DFT results

| Crystal | Space group | System | Functional | Remark | Smallest-magnitude principal value of the ⁶⁷Zn hyperfine tensor [MHz] | Zinc-67 hyperfine interaction along the principal axis of intermediate coupling strength [MHz] | ⁶⁷Zn HFC tensor eigenvalue of greatest magnitude [MHz] |
|---|---|---|---|---|---|---|---|
| wurtzite ZnO | P63mc | Cu on Zn's site next to a vacancy of O, charge +2, spin 1/2, about Cs symmetry, nucleus: Zn with 4 O at 1.94 to 2.02 Å, 2.89 Å from the atom with the most spin, mean of 2 alike | DFT-HSE06 | the isotropic part lacks core polarization | -0.98 | -1.29 | -1.64 |